[r2SCAN] La2IrPt3Sn4 [P-4m2]: La 5d electron count per atom (filled states) = 2.1, centre of gravity of the occupied La 5d states with respect to the Fermi energy = -2.53 eV, La 4f electron count per atom (filled states) = 0.2, centre of gravity of the occupied La 4f states with respect to the Fermi energy = -1.91 eV, Ir 5d electron count per atom (filled states) = 8.2, centre of gravity of the occupied Ir 5d states with respect to the Fermi energy = -2.54 eV
[r²SCAN+rVV10] Gd2AlSiI2 [P3m1]: Gd 5d electron count per atom (filled states) = 2.2, Gd 4f electron count per atom (filled states) = 7.1, centre of gravity of the occupied Gd 4f states with respect to the Fermi energy = -5.80 eV, Al 3p electron count per atom (filled states) = 2.2, Si 3p electron count per atom (filled states) = 3.0, centre of gravity of the occupied Si 3p states with respect to the Fermi energy = -3.50 eV
[r2SCAN] VMo2Cr [Fm-3m]: V 3d electron count per atom (filled states) = 3.9, centre of gravity of the occupied V 3d states with respect to the Fermi energy = -1.87 eV, Mo 4d electron count per atom (filled states) = 5.3, centre of gravity of the occupied Mo 4d states with respect to the Fermi energy = -2.55 eV, Cr 3d electron count per atom (filled states) = 5.1, centre of gravity of the occupied Cr 3d states with respect to the Fermi energy = -2.03 eV
[r2SCAN] PaCoAl [P-62m]: Pa 6d electron count per atom (filled states) = 3.4, centre of gravity of the occupied Pa 6d states with respect to the Fermi energy = -2.77 eV, Pa 5f electron count per atom (filled states) = 1.6, centre of gravity of the occupied Pa 5f states with respect to the Fermi energy = -1.31 eV, Co 3d electron count per atom (filled states) = 7.8, centre of gravity of the occupied Co 3d states with respect to the Fermi energy = -1.95 eV
[r2SCAN] LaMg3Ru [P2_1/m]: La 5d electron count per atom (filled states) = 2.7, centre of gravity of the occupied La 5d states with respect to the Fermi energy = -2.07 eV, La 4f electron count per atom (filled states) = 0.3, centre of gravity of the occupied La 4f states with respect to the Fermi energy = -1.61 eV, Ru 4d electron count per atom (filled states) = 7.7, centre of gravity of the occupied Ru 4d states with respect to the Fermi energy = -1.93 eV
[r2SCAN] ordered NaGe0.5Si0.5S2 [Pmn2_1]: Ge 4s electron count per atom (filled states) = 1.8, VBM-referenced center of mass of the occupied Ge 4s partial DOS = -6.35 eV, Ge 4p electron count per atom (filled states) = 1.9, Si 3p electron count per atom (filled states) = 2.2, S 3p electron count per atom (filled states) = 4.8, VBM-referenced center of mass of the occupied S 3p partial DOS = -2.30 eV
[r2SCAN] BaRhIn4 [Cmcm]: Ba 5p electron count per atom (filled states) = 5.9, centre of gravity of the occupied Ba 5p states with respect to the Fermi energy = -13.40 eV, Rh 4d electron count per atom (filled states) = 8.5, centre of gravity of the occupied Rh 4d states with respect to the Fermi energy = -2.06 eV, In 5s electron count per atom (filled states) = 1.2, centre of gravity of the occupied In 5s states with respect to the Fermi energy = -5.20 eV
[r2SCAN] BaPdCuAl [R3m]: Ba 5p electron count per atom (filled states) = 6.0, centre of gravity of the occupied Ba 5p states with respect to the Fermi energy = -14.04 eV, Pd 4d electron count per atom (filled states) = 9.5, centre of gravity of the occupied Pd 4d states with respect to the Fermi energy = -3.37 eV, Cu 3d electron count per atom (filled states) = 9.8, centre of gravity of the occupied Cu 3d states with respect to the Fermi energy = -3.07 eV
[r²SCAN+rVV10] C12H34Cl2N4O2P2Pt [P-1]: N 2p electron count per atom (filled states) = 3.8, VBM-referenced center of mass of the occupied N 2p partial DOS = -5.18 eV, H 1s electron count per atom (filled states) = 0.6, VBM-referenced center of mass of the occupied H 1s partial DOS = -5.16 eV, Pt 5d electron count per atom (filled states) = 8.8, VBM-referenced center of mass of the occupied Pt 5d partial DOS = -1.63 eV
[r²SCAN+U] Rb2CoO3 [Cmce]: Rb 4p electron count per atom (filled states) = 6.0, VBM-referenced center of mass of the occupied Rb 4p partial DOS = -9.59 eV, Co 3d electron count per atom (filled states) = 6.8, VBM-referenced center of mass of the occupied Co 3d partial DOS = -4.77 eV, O 2p electron count per atom (filled states) = 5.1, VBM-referenced center of mass of the occupied O 2p partial DOS = -1.88 eV
[r2SCAN] Sc2Ni2Sn [P4/mbm]: Sn 5p electron count per atom (filled states) = 3.2, centre of gravity of the occupied Sn 5p states with respect to the Fermi energy = -3.17 eV
[r2SCAN] Sr2Rh2Ga [Immm]: Rh 4d electron count per atom (filled states) = 8.8, centre of gravity of the occupied Rh 4d states with respect to the Fermi energy = -1.87 eV, Ga 4s electron count per atom (filled states) = 1.4, centre of gravity of the occupied Ga 4s states with respect to the Fermi energy = -6.56 eV, Ga 4p electron count per atom (filled states) = 2.2, centre of gravity of the occupied Ga 4p states with respect to the Fermi energy = -2.74 eV